Simulation summary

Within PET-OMat-S (machine-learned potential), a two-dimensional crystal of O₂Ta is found to have a lowest optical phonon at the zone centre (negative if imaginary) of 310.4 cm⁻¹. Sb₄Si₃ (Fd3̄m) was studied in SevenNet-0 (machine-learned potential), where its lowest optical phonon at the zone centre (negative if imaginary) equals -91.50 cm⁻¹. rock-salt VC (Fm-3m) (+2% biaxial strain in the (001) plane) was studied in GFN1-xTB (tight binding), where its lowest optical phonon at the zone centre (negative if imaginary) equals 372.5 cm⁻¹. Within PBEsol, PaIr3 (Pm-3m) (+1.2% biaxial strain in the (001) plane) is found to have a lowest optical phonon at the zone centre (negative if imaginary) of 124.2 cm⁻¹. Bi₂NbTa (Imm2) was studied in PBEsol, where its lowest optical phonon at the zone centre (negative if imaginary) equals 81.33 cm⁻¹. INi₂P (Pmn2₁) was studied in SevenNet-l3i5 (machine-learned potential), where its lowest optical phonon at the zone centre (negative if imaginary) equals 63.56 cm⁻¹. Within MACE-MPA-0 (machine-learned potential), C₃GeTa₄ (P4̄3m) is found to have a lowest optical phonon at the zone centre (negative if imaginary) of 48.79 cm⁻¹. Within PBE, low quartz (O₂Si) is found to have a lowest optical phonon at the zone centre (negative if imaginary) of 113.6 cm⁻¹ and a mean electronic relative permittivity of 2.435. In the lab, O2Si (P3221) shows an electronic permittivity of 2.4 (α-quartz). α-SnO (P4/nmm) (-1.5% biaxial strain in the (001) plane) was studied in PBE+D3(BJ), where its lowest optical phonon at the zone centre (negative if imaginary) equals 113.5 cm⁻¹. A two-dimensional crystal of Hf₂S₃Se₃ was studied in PBE, where its lowest optical phonon at the zone centre (negative if imaginary) equals 21.19 cm⁻¹. Within PBEsol, orthorhombic F₂Pb (-0.5% (010) biaxial strain) is found to have a lowest optical phonon at the zone centre (negative if imaginary) of 22.28 cm⁻¹, a mean electronic relative permittivity of 3.720 and a long-wavelength refractive index (mean over directions) of 1.929. In experiments on unstrained F2Pb (9-coordinated Pb, Pnma), the refractive index is 1.847 (at 589 nm, mean over crystal directions if anisotropic). In experiments on unstrained F2Pb (phase not stated), the electronic permittivity is 3.08. Within PET-MAD-S 1.6 (machine-learned potential), a two-dimensional crystal of In₂SeTe is found to have a lowest optical phonon at the zone centre (negative if imaginary) of 32.73 cm⁻¹.